DFT results

Formula	Symmetry	Functional	Remark	Result	measured
C16H20MnN8O6	P-1, No. 2	r²SCAN+rVV10 and HSE06	-	electronic permittivity 2.85; refractive index 1.69; birefringence 0.362; reflectance below the gap 0.066; electronic polarisability 42.3 Å³ per formula unit; highest polar longitudinal frequency 3388 cm-1	-
RbV5S8	Cm, No. 8	r²SCAN+U and HSE06	-	electronic permittivity 8.34; ionic permittivity 5.99; refractive index 2.89; birefringence 0.346; reflectance below the gap 0.236; electronic polarisability 45.4 Å³ per formula unit	-
SrCaTeSe	R3m, No. 160	r²SCAN and r²SCAN+rVV10	-	electronic permittivity 5.35; ionic permittivity 5.45; refractive index 2.31; birefringence 0.007; reflectance below the gap 0.157; electronic polarisability 17.6 Å³ per formula unit	-
BaSrGeS4	P21/m	HSE06	-	electronic permittivity 4.51; refractive index 2.12; birefringence 0.029; reflectance below the gap 0.129; electronic polarisability 23.6 Å³ per formula unit	-
superfluorous phase B (Mg10Si3O14F4)	-	HSE06	-	electronic permittivity 2.63; refractive index 1.62; birefringence 0.009; reflectance below the gap 0.056; electronic polarisability 25.5 Å³ per formula unit	-
CdAlSbTe	R3m, No. 160	HSE06	-	electronic permittivity 8.62; refractive index 2.94; birefringence 0.043; reflectance below the gap 0.242; electronic polarisability 21.6 Å³ per formula unit	-
YMn3(BO3)4	R3, No. 146	HSE06	-	electronic permittivity 3.99; refractive index 2.00; birefringence 0.097; reflectance below the gap 0.111; electronic polarisability 23.6 Å³ per formula unit	-
K2SrP2O7	P21/c	r2SCAN	-	electronic permittivity 2.42; ionic permittivity 5.07; refractive index 1.55; birefringence 0.008; reflectance below the gap 0.047; electronic polarisability 14.2 Å³ per formula unit	-
FeAl3	P4_2/mnm, No. 136	HSE06	-	electronic permittivity 19.3; refractive index 4.39; birefringence 0.088; reflectance below the gap 0.396; electronic polarisability 12.5 Å³ per formula unit	-
K2Pd3S4	Fddd	HSE06	-	electronic permittivity 5.73; refractive index 2.39; birefringence 0.431; reflectance below the gap 0.169; electronic polarisability 30.9 Å³ per formula unit	-
KNa2BN2	I4/mmm	HSE06	-	electronic permittivity 2.96; refractive index 1.72; birefringence 0.137; reflectance below the gap 0.070; electronic polarisability 8.56 Å³ per formula unit	-
LaYO3	Imma, No. 74	r2SCAN	has imaginary modes	electronic permittivity 4.25; refractive index 2.06; birefringence 0.092; reflectance below the gap 0.120; electronic polarisability 9.61 Å³ per formula unit; highest polar longitudinal frequency 629 cm-1	-
BiGeF7	P2_1, No. 4	HSE06	-	electronic permittivity 2.46; refractive index 1.57; birefringence 0.015; reflectance below the gap 0.049; electronic polarisability 9.87 Å³ per formula unit	-
KAlH4	Pnma, No. 62	r2SCAN	-	electronic permittivity 2.59; ionic permittivity 4.96; refractive index 1.61; birefringence 0.011; reflectance below the gap 0.054; electronic polarisability 7.52 Å³ per formula unit	-
Cu3V2O9(O2)	C2/m, No. 12	HSE06	-	electronic permittivity 4.63; refractive index 2.15; birefringence 0.546; reflectance below the gap 0.134; electronic polarisability 28.5 Å³ per formula unit	-
HgGa4P4Se	R3m, No. 160	r2SCAN	-	electronic permittivity 9.78; ionic permittivity 4.19; refractive index 3.13; birefringence 0.110; reflectance below the gap 0.266; electronic polarisability 38.6 Å³ per formula unit	-
ScAl3N4	Cm, No. 8	r2SCAN	-	electronic permittivity 4.81; ionic permittivity 4.83; refractive index 2.19; birefringence 0.051; reflectance below the gap 0.140; electronic polarisability 12.1 Å³ per formula unit	-
Sr4Te3S	P2/c, No. 13	r²SCAN and r²SCAN+rVV10	-	electronic permittivity 5.16; ionic permittivity 5.92; refractive index 2.27; birefringence 0.004; reflectance below the gap 0.151; electronic polarisability 38.3 Å³ per formula unit	-
TmCuS2	Pnma	HSE06	-	electronic permittivity 6.32; refractive index 2.51; birefringence 0.127; reflectance below the gap 0.186; electronic polarisability 12.2 Å³ per formula unit	-
CsHoSiS4	P2_12_12_1, No. 19	HSE06	-	electronic permittivity 4.22; refractive index 2.05; birefringence 0.191; reflectance below the gap 0.119; electronic polarisability 22.6 Å³ per formula unit	-
ZnInAlF6	Imma	r2SCAN	has imaginary modes	electronic permittivity 2.62; refractive index 1.62; birefringence 0.049; reflectance below the gap 0.056; electronic polarisability 10.6 Å³ per formula unit; highest polar longitudinal frequency 688 cm-1	-
BiMgF5	C2/c	r2SCAN	-	electronic permittivity 2.41; ionic permittivity 9.27; refractive index 1.55; birefringence 0.061; reflectance below the gap 0.047; electronic polarisability 8.02 Å³ per formula unit	-
magnesite (MgCO3)	R-3c, No. 167	HSE06	-	electronic permittivity 2.63; refractive index 1.62; birefringence 0.174; reflectance below the gap 0.056; electronic polarisability 3.89 Å³ per formula unit	refractive index = 1.65 (magnesite, orientation-averaged, visible, relative to air), size of the birefringence = 0.191 (magnesite, at 589 nm, uniaxial negative)
Y2MgS4	Cmc2_1, No. 36	HSE06	-	electronic permittivity 5.71; refractive index 2.39; birefringence 0.065; reflectance below the gap 0.168; electronic polarisability 22.1 Å³ per formula unit	-